With r²SCAN, we obtain for ordered Zr₀.₅Ti₀.₅SiGe (P2) an average distance from Zr to its 10 nearest neighbors of 2.813 Å.